With DFT-PBEsol, we obtain for the (100) surface of potassium platinum arsenide K₂PtAs₂ (Cmcm) (9.5 Å thick film) a work function of 2.93 eV. Calculations on the (001) surface of intermetallic TaRh (Pmma) (14.3 Å thick film) with DFT-PBEsol yield a work function of 4.62 eV. With DFT-r2SCAN, we obtain for the (101) surface of GdAg2 (I4/mmm) (13.7 Å film) a work function of 4.03 eV. With DFT-PBEsol, we obtain for the (110) surface of intermetallic PtNi₂CuAl₂ (P4mm) (6.2 Å thick film) a work function of 4.98 eV.